RhAsSe in P213 (+1.5% biaxial strain in the (111) plane, other dimensions held) was studied in r2SCAN, where its average distance from each atom to its closest neighbor equals 2.460 Å, its shortest Se–neighbor distance in the first coordination shell equals 2.441 Å and its maximum first-shell Se–neighbour separation r_max equals 2.557 Å. PdV8 in I4/mmm was studied in MACE-MPA-0 (machine-learned potential), where its K_0 equals 187 GPa. Hg4SSe3 in R-3m was studied in mTASK (remark: doubtful), where its N(E) within ~0.2 eV of E_F equals 0.423 states/eV per atom. Within r2SCAN, GaInNAs in Pm is found to have a N(E) within ~0.2 eV of E_F of 0.142 states/eV per atom.